Calculated properties

## B20 PtAl
RPBE//rev-vdW-DF2 results
formation energy per atom: -1.0 eV per atom
measured: formation enthalpy = -47.95 kcal/mol (298 K)

## gaseous WO2I2, name: diiododioxotungsten
binary-encounter-Bethe (BEB) theory on Hartree-Fock orbitals with an ωB97M-V threshold results
remark: not checked against measurements; Hartree-Fock's electronic state may differ from DFT's
electron-impact ionisation rate coefficient for Maxwellian electrons at kT = 2 eV: 3.8e-16 m³/s
electron-impact ionisation rate coefficient for Maxwellian electrons at kT = 3 eV: 3.3e-15 m³/s
electron-impact ionisation rate coefficient for Maxwellian electrons at kT = 5 eV: 2.2e-14 m³/s
electron-impact ionisation rate coefficient for Maxwellian electrons at kT = 10 eV: 1.1e-13 m³/s

## H loss from adsorbed MoO2(NH3) to give MoO2(NH2)* and H* on β-Mo2N(001) with Mo/N termination
rev-vdW-DF2 results
remark: this method missed its lab check
forward activation barrier from the adsorbed reactant: 1.30 eV

## reaction of adsorbed NH with adsorbed O to form adsorbed OH and adsorbed N on iridium (211)
rev-vdW-DF2 results
remark: not checked against measurements
ΔEr (each adsorbed species calculated separately): 0.15 eV

## CH3NCH2/Ti5Si3(0001) with mixed Si/Ti termination
optB88-vdW//rev-vdW-DF2 results
remark: the same calculation in rev-vdW-DF2 missed its lab check; the program warned about an electronic state
surface binding energy of the adsorbate, Eb (negative if bound): -2.79 eV
formation energy taking CH4(g), NH3(g) and H2(g) as reference states: 0.26 eV

## bare TiN(100), reaction Ru(chd)(CO)3 → Ru(chd)(CO)2* + CO* (Ru(chd)(CO)3 = tricarbonyl(1,3-cyclohexadiene)ruthenium) at a full inhibitor layer of bis(dimethylamino)dimethylsilane (bound by SiMe2(NMe2)2 → SiC4H12N* + C2H6N*; 1.1 per nm²), less one molecule per cell,, 1.78 nm² cell, gas at 10 Pa
transition-state theory on rev-vdW-DF2//r²SCAN+rVV10 results
remark: not checked against measurements; no saddle was found; the product can fall back, so it assumes a further step that takes 1 s; the products lie above the transition state; with estimated vibrations
log10 of the net rate per site in s⁻¹ at 150 °C, ignoring competing reactions: -13.5
log10 of the net rate per site in s⁻¹ at 250 °C, ignoring competing reactions: -13.8
log10 of the net rate per site in s⁻¹ at 350 °C, ignoring competing reactions: -14.1

## wurtzite GaN (P63mc), vacancy of Ga next to interstitial H, net spin 1 μB at charge +1 and 2 μB at charge 0
HISS results
remark: the spin is unsure; may be a broken-symmetry spin state; such values missed their lab check
energy released on relaxing charge state +1 from the equilibrium geometry of charge state 0 to its own: 0.75 eV
Huang–Rhys factor S for relaxation in charge state +1 from the geometry of charge state 0: 19
energy of the effective phonon mode at charge +1, 1D configuration coordinate for the +1/0 transition: 36 meV
energy released on relaxing charge state 0 from the equilibrium geometry of charge state +1 to its own: 0.72 eV
Huang–Rhys factor S for relaxation in charge state 0 from the geometry of charge state +1: 18
energy of the effective phonon mode at charge 0, 1D configuration coordinate for the +1/0 transition: 36 meV

## nickel (111) surface with adsorbed NH, simulation cell of 0.85 nm² in the surface plane
optB88-vdW//rev-vdW-DF2 results
remark: not checked against measurements; the surface itself rearranges
adlayer formation energy per adsorbate at 11.8/nm², with gaseous NH3 and H2 as reference states: 0.31 eV
adlayer formation energy per adsorbate at 13.0/nm², with gaseous NH3 and H2 as reference states: 0.50 eV
adlayer formation energy per adsorbate at 14.2/nm², with gaseous NH3 and H2 as reference states: 0.66 eV

## an adatom of S on free-standing monolayer 2H-MoTe2
DFT-HSE06 results
remark: not checked against measurements
charge-neutral formation energy, α-S reference: 1.01 eV

## freestanding HfO2 membrane with (110) faces and 8 cation layers, derived from the polar oIII polymorph (Pca2_1), polar c axis, coverage of 2 H2O per 36 Å² on each face
LDA on r²SCAN+rVV10 geometries results
remark: not checked against measurements
formation energy relative to monoclinic P21/c bulk and gas-phase H2O at 0 K: 42.1 meV per cation
ΔE_bulk of the parent phase relative to the m-phase (P21/c): 48.6 meV per cation

## borosilicate glass with four B to 15 Si (modelled as Si30B8O72), reaction B-O + HF → B-F + H-O of one molecule with one B-O bond, mean over 3 typical bonds
PBE0-D3(BJ) on r²SCAN+rVV10 geometries results
remark: barely checked against measurements; the glass is a bond-switching model; probably about 0.2 eV too low, to judge by coupled cluster on molecules; at some sites the attacked bond doesn't fully break
energy of the transition state with respect to the separated reactants (free molecule and glass): 0.79 eV
transition-state energy above the molecule's lowest state beside the bond: 1.13 eV

## clean Ru(0001), reaction triazole → C2H2N3* + H* (by N-H scission; triazole = 1,2,4-triazole), lateral cell area: 1.01 nm²
r²SCAN+rVV10 results
dTS(N–H) of the bond cleaved in the reaction: 1.27 Å
lower bound on the magnitude of the imaginary vibrational frequency at the transition state: 1043 cm-1

## wurtzite AlN with In on 8.33% of the cation sites, with the dopants filling whole columns along c, stress-free, Al44In4N48 cell, single domain
DFT (LDA) results
remark: not checked against measurements
elastic stiffness coefficient c11 (Voigt notation): 377 GPa
elastic stiffness coefficient c12 (Voigt notation): 141 GPa
elastic stiffness coefficient c13 (Voigt notation): 110 GPa
elastic stiffness coefficient c33 (Voigt notation): 366 GPa
elastic stiffness coefficient c44 (Voigt notation): 107 GPa

## Si(100)-(2×1):H (one H on each dimer atom) with 5.1 H per nm² replaced by Cl, reaction H(surface) + 1/2 Cl2(g) → Cl(surface) + 1/2 H2(g), lateral cell area of 1.18 nm²
r²SCAN+rVV10 results
remark: this method missed its lab check on metals
integral reaction energy at this coverage, averaged from zero coverage: -1.78 eV

## Si0.5Ge0.5(100)-(2×1), with one H on each dimer atom, tetrakis(dimethylamido)hafnium adsorbed, 1.22 nm² cell, gas at 10 Pa
transition-state theory on optB88-vdW//r²SCAN+rVV10 results
remark: not checked against measurements; one random arrangement of the alloy
lg θeq for molecular adsorption at 250 °C, with no reactions considered: -7.5

## [Zn(CHO2)(H2O)5]+ (solvent: water), octahedral, singlet, ligand bound by 1 carboxyl O; ligand, in any protonation state: formate
ωB97M-V/SMD//B3LYP-D4 with no outer waters results
Zn partial atomic charge (IAO): 1.56 e
IAO-derived net charge of bound CHO2: -0.79 e
mean net charge per inner-sphere water molecule in the intrinsic atomic orbital basis: 0.05 e
most positive H atomic charge (IAO): 0.434 e